r2SCAN+U+rVV10 and HSE06 gives NH4V(HPO3)2 (Cmc21) an elastic stiffness C44 of 16.1 GPa, an elastic stiffness C55 of 15.1 GPa and an elastic stiffness C66 of 53.2 GPa.

r2SCAN predicts that BH10Li4N3 (I213, No. 199) has an elastic stiffness C11 of 36.1 GPa, an elastic stiffness C12 of 17.6 GPa and an elastic stiffness C44 of 15.0 GPa.